Calculated properties

According to PBEsol, a neutral H interstitial in Ge4SnSiN8 [R3m] (28-atom cell) has a theoretical widest band gap in the vicinity of the Fermi level of 1.260 eV and a theoretical HOMO-LUMO energy gap ΔE_HL of 0.000 eV.